Calculated properties

GGA-PBEsol predicts that wurtzite-type Zn0.67Mg0.33O containing Zr at 4.17% of cation sites and charge-balancing cation vacancies at 4.17% of cation sites (stress-free, one quasi-random Zn28Mg16Zr2O48 cell) (remark: not checked against measurements) has an electromechanical coupling kt² of 15.8 %.

GGA-PBEsol gives zinc- and titanium-codoped wurtzite AlN, with 8.33% and 8.33% of cation sites occupied, respectively ((0001) film at +2% biaxial strain, one quasi-random Al40Zn4Ti4N48 cell) (remark: the same calculation in r2SCAN+rVV10 missed its lab check) an electromechanical coupling kt² of 16.4 %.

r²SCAN predicts that B-doped wurtzite AlN with B on 8.33% of cation sites ((0001) film at +3% biaxial strain, one quasi-random Al44B4N48 cell) (remark: the same calculation in r2SCAN+rVV10 missed its lab check) has an electromechanical coupling kt² of 13.6 %.

DFT-LDA predicts that In-doped wurtzite GaN with In on 33.3% of cation sites ((0001) film at 0% biaxial strain, one quasi-random Ga32In16N48 cell) (remark: not checked against measurements) has an electromechanical coupling kt² of 2.6 %.

GGA-PBEsol predicts that B4-type GaN with 25% of its cation sites occupied by Sc, columnar dopant ordering along the c axis (stress-free, Ga36Sc12N48 cell) (remark: not checked against measurements) has an electromechanical coupling kt² of 5.6 %.

DFT-LDA predicts that magnesium- and hafnium-codoped wurtzite AlN, with 16.7% and 16.7% of cation sites occupied, respectively ((0001) film at +2% biaxial strain, one quasi-random Al32Mg8Hf8N48 cell) (remark: the same calculation in r2SCAN+rVV10 missed its lab check) has an electromechanical coupling kt² of 36.5 %.

HSE gives magnesium- and hafnium-codoped wurtzite AlN, with 8.33% and 8.33% of cation sites occupied, respectively (stress-free, one quasi-random Al40Mg4Hf4N48 cell) (remark: the same calculation in r2SCAN+rVV10 missed its lab check) an electromechanical coupling kt² of 11.4 %.

r²SCAN gives wurtzite Al0.67Sc0.33N with Ca on 4.17% of the cation sites and O on 4.17% of the anion sites (stress-free, one quasi-random Al30Sc16Ca2N46O2 cell) (remark: the same calculation in r2SCAN+rVV10 missed its lab check) an electromechanical coupling kt² of 24.8 %.

GGA-PBEsol predicts that Yb-doped wurtzite AlN with Yb on 33.3% of cation sites (stress-free, one quasi-random Al32Yb16N48 cell) (remark: the same calculation in r2SCAN+rVV10 missed its lab check) has an electromechanical coupling kt² of 17.5 %.

DFT-LDA gives wurtzite AlN with Ca on 4.17% of the cation sites and O on 4.17% of the anion sites (stress-free, one quasi-random Al46Ca2N46O2 cell) (remark: the same calculation in r2SCAN+rVV10 missed its lab check) an electromechanical coupling kt² of 9.4 %.

r²SCAN gives wurtzite GaN with Lu on 8.33% of the cation sites (stress-free, one quasi-random Ga44Lu4N48 cell) (remark: not checked against measurements) an electromechanical coupling kt² of 2.7 %.

GGA-PBEsol gives Ga-doped wurtzite Al0.75Sc0.25N with Ga on 8.33% of cation sites ((0001) film at -2% biaxial strain, one quasi-random Al32Sc12Ga4N48 cell) (remark: the same calculation in r2SCAN+rVV10 missed its lab check) an electromechanical coupling kt² of 8.0 %.

r²SCAN gives Gd-doped wurtzite GaN with Gd on 33.3% of cation sites ((0001) film at +3% biaxial strain, one quasi-random Ga32Gd16N48 cell) (remark: not checked against measurements) an electromechanical coupling kt² of 11.1 %.

r2SCAN+rVV10 predicts that wurtzite ZnO with Mg on 50% of the cation sites, with the dopants filling whole columns along c (stress-free, Zn24Mg24O48 cell) (remark: not checked against measurements) has an electromechanical coupling kt² of 15.4 %.

r²SCAN predicts that Ga-doped wurtzite Al0.75Sc0.25N with Ga on 8.33% of cation sites (stress-free, one quasi-random Al32Sc12Ga4N48 cell) (remark: the same calculation in r2SCAN+rVV10 missed its lab check) has an electromechanical coupling kt² of 13.3 %.

r²SCAN predicts that Lu-doped wurtzite AlN with Lu on 33.3% of cation sites ((0001) film at -2% biaxial strain, one quasi-random Al32Lu16N48 cell) (remark: the same calculation in r2SCAN+rVV10 missed its lab check) has an electromechanical coupling kt² of 8.0 %.

r2SCAN+rVV10 predicts that In-doped wurtzite AlN with In on 16.7% of cation sites ((0001) film at +2% biaxial strain, one quasi-random Al40In8N48 cell) (remark: this method missed its lab check) has an electromechanical coupling kt² of 9.7 %.

HSE gives wurtzite AlN with Sr on 4.17% of the cation sites and Sn on 4.17% of the cation sites (stress-free, one quasi-random Al44Sr2Sn2N48 cell) (remark: the same calculation in r2SCAN+rVV10 missed its lab check) an electromechanical coupling kt² of 7.1 %.

DFT-LDA gives strontium- and silicon-codoped wurtzite GaN, with 8.33% and 8.33% of cation sites occupied, respectively (stress-free, one quasi-random Ga40Sr4Si4N48 cell) (remark: not checked against measurements) an electromechanical coupling kt² of 2.8 %.

r²SCAN predicts that Er-doped wurtzite GaN with Er on 8.33% of cation sites (stress-free, one quasi-random Ga44Er4N48 cell) (remark: not checked against measurements) has an electromechanical coupling kt² of 2.9 %.

r²SCAN predicts that Lu-doped wurtzite GaN with Lu on 8.33% of cation sites ((0001) film at -1% biaxial strain, one quasi-random Ga44Lu4N48 cell) (remark: not checked against measurements) has an electromechanical coupling kt² of 1.7 %.

r2SCAN+rVV10 gives Sc-doped wurtzite GaN with Sc on 41.7% of cation sites (stress-free, one quasi-random Ga28Sc20N48 cell) (remark: not checked against measurements) an electromechanical coupling kt² of 13.9 %.

GGA-PBEsol gives zinc- and titanium-codoped wurtzite GaN, with 16.7% and 16.7% of cation sites occupied, respectively ((0001) film at 0% biaxial strain, one quasi-random Ga32Zn8Ti8N48 cell) (remark: not checked against measurements) an electromechanical coupling kt² of 2.4 %.

r2SCAN+rVV10 gives wurtzite Al0.83Sc0.17N with Y on 4.17% of the cation sites (stress-free, one quasi-random Al38Sc8Y2N48 cell) (remark: this method missed its lab check) an electromechanical coupling kt² of 12.3 %.

r²SCAN predicts that calcium- and silicon-codoped wurtzite AlN, with 16.7% and 16.7% of cation sites occupied, respectively ((0001) film at -2% biaxial strain, one quasi-random Al32Ca8Si8N48 cell) (remark: the same calculation in r2SCAN+rVV10 missed its lab check; functionals disagree widely) has an electromechanical coupling kt² of 0.3 %.

r2SCAN+rVV10 predicts that Zn-doped wurtzite BeO with Zn on 8.33% of cation sites (stress-free, one quasi-random Be44Zn4O48 cell) (remark: not checked against measurements) has an electromechanical coupling kt² of 0.5 %.

GGA-PBEsol gives Lu-doped wurtzite Ga0.75Sc0.25N with Lu on 2.08% of cation sites (stress-free, one quasi-random Ga35Sc12LuN48 cell) (remark: not checked against measurements) an electromechanical coupling kt² of 7.5 %.

r2SCAN+rVV10 predicts that wurtzite AlN with Mg on 16.7% of the cation sites and Ge on 16.7% of the cation sites (stress-free, one quasi-random Al32Mg8Ge8N48 cell) (remark: this method missed its lab check) has an electromechanical coupling kt² of 5.8 %.

r2SCAN+rVV10 predicts that B4-type AlN with 25% of its cation sites occupied by La, columnar dopant ordering along the c axis (stress-free, Al36La12N48 cell) (remark: this method missed its lab check) has an electromechanical coupling kt² of 1.5 %.

r2SCAN+rVV10 gives magnesium- and zirconium-codoped wurtzite GaN, with 4.17% and 4.17% of cation sites occupied, respectively (stress-free, one quasi-random Ga44Mg2Zr2N48 cell) (remark: not checked against measurements) an electromechanical coupling kt² of 2.6 %.

DFT-LDA gives wurtzite AlN:Be (18.8% of cation sites) with compensating N vacancies (6.25% of N sites) (stress-free, one quasi-random Al39Be9N45 cell) (remark: the same calculation in r2SCAN+rVV10 missed its lab check) an electromechanical coupling kt² of 8.1 %.

HSE gives Ga-doped wurtzite AlN with Ga on 33.3% of cation sites (stress-free, one quasi-random Al32Ga16N48 cell) (remark: the same calculation in r2SCAN+rVV10 missed its lab check) an electromechanical coupling kt² of 4.2 %.